Calculated properties

[RPBE//rev-vdW-DF2] dissociation of adsorbed AlH₃(N(CH₃)₃) into adsorbed AlH₂(N(CH₃)₃) and an adsorbed H atom on the Al-terminated (100) surface of NiAl (remark: this method puts whole depositions too far uphill): reaction energy (each species adsorbed separately) = 0.02 eV
[optB88-vdW//rev-vdW-DF2] AlBrCl₂* dissociation to AlCl₂* + Br* on the (110) face of Al-terminated D0₂₃ (ZrAl3-type) ZrAl₃ (remark: this method puts whole depositions too far uphill): reaction energy (each species adsorbed separately) = -0.05 eV
[RPBE//rev-vdW-DF2] surface reaction AlH(CH₃)_ads → Al(CH₃)_ads + H_ads on RuAl(110), Al/Ru termination (remark: this method puts whole depositions too far uphill): reaction energy (each species adsorbed separately) = 0.11 eV
[rev-vdW-DF2] N₂O* → N₂* + O* on Cp-precovered Rh(111) (1.9 Cp/nm²), cell cross-section 1.57 nm^2 (remark: not checked against measurements): reaction energy (each species adsorbed separately) = -2.37 eV
[rev-vdW-DF2 on r²SCAN+rVV10 geometries] amorphous Hf2Si2O5N2, reaction Hf-O + H2 → Hf-H + H-O of one molecule with one Hf-O bond, at one 2.11 Å bond picked for a low product, with the attacked Hf bonded to 4 O and 2 N, and the leaving O to 3 Hf at angles of 91° and 122° to the bond (remark: the same calculation in r2SCAN+rVV10 missed its lab check on reaction energies; a learned potential made the glass; other bonds change too; the search is unsure in glasses with a metal): reaction energy (from the free gas and the empty glass, negative if favourable) = -0.21 eV
[optB88-vdW//rev-vdW-DF2] AlI₄* dissociating to AlI₃* + I* on Al/Cu-terminated θ-CuAl₂(101) (remark: this method puts whole depositions too far uphill): reaction energy (each species adsorbed separately) = -0.86 eV
[r²SCAN+rVV10//rev-vdW-DF2] decomposition of Nb(CH₃)* to Nb* + CH₃* on Si-terminated NbSi₂(101̄2) pre-dosed with 9.8 Si per nm², cell cross-section 1.53 nm^2 (remark: this method puts whole depositions too far uphill; the surface itself rearranges): reaction energy (each species adsorbed separately) = -0.92 eV
[RPBE//r²SCAN+rVV10] ZnO(101̄0) (wurtzite, P6_3mc, bare surface), ligand transfer O* + SOBr2 → O-SOBr* + Br*, which hands Br to a top Zn atom (originally bonded to 3 O), 1.34 nm^2 surface supercell (remark: not checked against measurements): reaction energy (from the separated reactants to the product, at the best site found) = -1.80 eV
[r²SCAN+rVV10] amorphous SiO2 with 4.1 OH per nm², reaction O-H* + O-Al(NMe2)2* → (O)2Al(NMe2)* + HNMe2 (later ligand exchange; following O-H* + Al(NMe2)3 → O-Al(NMe2)2* + HNMe2; the grafted Al is bonded to one O and one OH of the surface), 1.45 nm² cell (remark: not checked against measurements; may be largely strain; one patch of a glass that a learned potential made): reaction energy (to the separated products) = 1.35 eV, reaction energy (to the adsorbed products, before desorption) = -0.55 eV, desorption energy of the gaseous product = 1.89 eV
[RPBE//rev-vdW-DF2] the reaction NiCl2* → NiCl* + Cl* on Ni/Si-terminated NiSi(111) precovered with 3.5 N(CH3)2 per nm², 1.16 nm² cell (remark: this method puts whole depositions too far uphill; the layer rearranges into a higher form than its reference, and a lower one may exist; it may split as it lands): reaction energy (each species adsorbed separately) = -1.18 eV
[HSE06-D3(BJ)//r²SCAN+rVV10] Ge(110) capped by a monolayer of H, one on each topmost Ge, etch step (*Ge)GeF3 + F(g) → *Ge• + GeF4(g) (F• breaking the last Ge-Ge back bond; once the site has reacted with 2 HF), 1.36 nm^2 surface supercell (remark: not checked against measurements): reaction energy (from the separated reactants to the separated products) = -3.16 eV, reaction energy (from the separated reactants to the adsorbed products, before desorption) = -3.48 eV, desorption energy of the gaseous product = 0.31 eV
[RPBE//r²SCAN+rVV10] Si(100)-(2×1) slab fully F-capped at the dimers, one F per dimer atom, etch step (*Si)GeF3 → *SiF + GeF2(g) (GeF2 leaving; once the site has reacted with 2 F2; Ge in place of the reacting Si atom), 1.18 nm^2 surface supercell (remark: r2SCAN+rVV10 missed its lab check on desorption): reaction energy (to the separated products) = -0.67 eV
[optB88-vdW//rev-vdW-DF2] *N₂O → *NO + *N on CH₂CHCHCH₂*-precovered Ru(0001), 2.0 CH₂CHCHCH₂* nm⁻², cell cross-section 1.02 nm^2 (remark: not checked against measurements): reaction energy (each species adsorbed separately) = -2.03 eV
[optB88-vdW//rev-vdW-DF2] reaction Si2H6* → 2 SiH3* on Si-terminated tetragonal MoSi2(112) precovered with 3.6 (Cp) per nm², cell cross-section 1.65 nm^2 (remark: not checked against measurements; the layer rearranges into a higher form than its reference, and a lower one may exist; the search may have missed a lower arrangement of the layer): reaction energy (each species adsorbed separately) = 0.00 eV
[r²SCAN+rVV10//rev-vdW-DF2] the reaction Hf(CH3)(NH2)Cp2* → Hf(NH2)Cp2* + CH3* on Hf/N-terminated HfN(100) (remark: this method puts whole depositions too far uphill): reaction energy (each species adsorbed separately) = -0.44 eV
[r²SCAN+rVV10] (010) surface of fluorinated β-Ga₂O₃, 11.6 F atoms/nm², ligand transfer F* + Zn(CH3)2 → CH3* + ZnF(CH3), which hands CH3 to a top Ga atom (originally bonded to 3 F and 2 O), 1.37 nm^2 surface supercell (remark: not checked against measurements; the surface is metastable, as it has a lower form): reaction energy (from the separated reactants to the adsorbed products, before desorption) = -1.85 eV, reaction energy (from the separated reactants to the separated products, in the surface's lowest form found) = -0.12 eV
[PBE0-D3(BJ) on r²SCAN+rVV10 geometries] SrTiO₃ with an amorphous structure, reaction Ti-O + NH3 → Ti-NH2 + H-O of one molecule with one Ti-O bond, lowest among the bonds of this kind examined (remark: the same calculation in r2SCAN+rVV10 missed its lab check on reaction energies; a learned potential made the glass; the search is unsure in glasses with a metal; the attacked bond doesn't fully break): reaction energy (from the free gas and the empty glass, negative if favourable) = -0.23 eV
[r²SCAN+rVV10] otherwise unpassivated Ge(001)-(2×1), reaction Br* + H* → HBr(g) (recombinative desorption) at neighbouring atoms of two dimers in one row (Ge-Br and Sn-H), periodic surface cell, 2.56 nm² (remark: not checked against measurements): reaction energy (to the separated products) = 1.56 eV
[rev-vdW-DF2//r²SCAN+rVV10] β-Si₃N₄(0001) terminated with 6.0 NH₂ and 6.0 NH groups per nm², reaction N-GaMe2* + NH3 + NH3 → N-GaMe(NH2)* + CH4 + NH3 (co-reactant's ligand exchange; following N-H* + GaMe3 → N-GaMe2* + CH4; the grafted Ga is bonded to one N and one NH2 of the surface), slab area 1.50 nm² per cell (remark: not checked against measurements; other bonds change too): reaction energy (from the separated reactants to the separated products) = -0.61 eV, desorption energy of both gaseous products = 0.37 eV
[r²SCAN+rVV10//rev-vdW-DF2] surface reaction PH(ads) → H(ads) + P(ads) on Si-terminated Mo₅Si₃(110) (remark: not checked against measurements): reaction energy (each species adsorbed separately) = -0.67 eV
[RPBE//rev-vdW-DF2] dissociation of adsorbed C₂H₆ into adsorbed C₂H₅ and H on Si/Ti-terminated C54 TiSi₂(131) (a < b < c setting) (remark: not checked against measurements): reaction energy (each species adsorbed separately) = 0.53 eV
[rev-vdW-DF2] surface reaction Mo(NH₃)(PF₃)₂(ads) → Mo(PF₃)₂(ads) + NH₃(ads) on Mo/N-terminated β-Mo₂N(001) (remark: this method puts whole depositions too far uphill; the program warned about an electronic state): reaction energy (each species adsorbed separately) = -0.20 eV
[RPBE//rev-vdW-DF2] reaction MoH2Cp2* → MoH2(Cp)* + (Cp)* on Mo(110) (remark: this method puts whole depositions too far uphill; an adsorbate's ring lies on the surface, and has nearly left its metal): reaction energy (each species adsorbed separately) = -0.68 eV
[r²SCAN+rVV10] clean InN(0001)-(2×2) with In adatoms, reaction HCl(g) → Cl* + H* (dissociative adsorption; Cl goes to the In adatom and H to the In rest atom) at an adatom and the nearest rest atom (bare In and bare In), periodic surface cell, 1.30 nm² (remark: not checked against measurements; its electronic state is in doubt; the path was followed in a higher electronic state): reaction energy (from the separated reactants to the product) = -1.78 eV
[rev-vdW-DF2//r²SCAN+rVV10] bare GaSb(110), etch step (*Sb)2(*SbBr)GaBr → the surface without it + GaBr(g) (GaBr leaving; once the site has reacted with 1 Br2), 1.58 nm² cell (remark: not checked against measurements): reaction energy (to the separated products) = 1.43 eV, desorption energy of the gaseous product = 0.83 eV
[r²SCAN on r²SCAN+rVV10 geometries] BPSG with an atomic ratio B:P:Si = 3:2:14 (modeled as Si₂₈B₆P₄O₇₅), reaction P-O + HBr → P-Br + H-O of one molecule with one P-O bond, P–O scission at a site chosen as representative, 1.56 Å bond, target P bound to 4 O, leaving-group O shared by 1 P and 1 Si with a bridging angle of 143° (remark: the same calculation in r2SCAN+rVV10 missed its lab check on reaction energies; the glass is a bond-switching model; other bonds change too; includes a lasting rearrangement of the glass): reaction energy (from the free gas and the empty glass, negative if favourable) = 1.41 eV
[optB88-vdW//rev-vdW-DF2] the reaction CH3CH(CH2)OH* → CH3C(CH2)OH* + H* on Pt(111) (remark: not checked against measurements): reaction energy (each species adsorbed separately) = -0.28 eV
[rev-vdW-DF2] reaction H2O* + O* → 2 OH* on Si-terminated HfSi(210) (axes b < c < a) (remark: not checked against measurements): reaction energy (each species adsorbed separately) = 0.20 eV
[rev-vdW-DF2//r²SCAN+rVV10] (110) surface of tantalum carrying 0.8 F per nm² on the terrace, etch step *TaO + *F → TaOF(g) (the Ta is an adatom, and takes F from the terrace), 1.23 nm^2 surface supercell (remark: not checked against measurements; its electronic state is in doubt): reaction energy (to the separated products) = 4.99 eV, reaction energy (to the adsorbed products, before desorption) = -0.44 eV, reaction energy (to the adsorbed product in its lowest form found) = -0.60 eV
[HSE06-D3(BJ)//r²SCAN+rVV10] Si₀.₅Ge₀.₅(100)-2×1 with one H saturating the dangling bond of each dimer atom, etch step (*Ge)2(*SiH)Ge• + HF(g) → (*Ge)2(*SiH)GeF + H(g) (the dangling bond taking F from HF), supercell cross-section 1.22 nm² (remark: not checked against measurements; one random arrangement of the alloy): reaction energy (from the separated reactants to the separated products) = 1.17 eV
[RPBE//rev-vdW-DF2] reaction Al(Me-amd)* → Al* + Me-amd* on Al-terminated Ni2Al3(10-11), Me-amd: N,N'-dimethylacetamidinate (remark: this method puts whole depositions too far uphill): reaction energy (each species adsorbed separately) = -1.06 eV
[rev-vdW-DF2 on r²SCAN+rVV10 geometries] amorphous SiO2 with one OH group to six Si (modelled as Si36O75H6), reaction Si-OH + HBr → Si-Br + H2O of one molecule with one Si-OH bond, at one 1.62 Å bond picked for a low product, with the attacked Si bonded to 4 O, and the leaving O to 1 H and 1 Si at an angle of 118° to the bond (remark: the same calculation in r2SCAN+rVV10 missed its lab check on reaction energies; the glass is a bond-switching model): reaction energy (from the free gas and the empty glass, with the by-product removed to the gas, negative if favourable) = 0.12 eV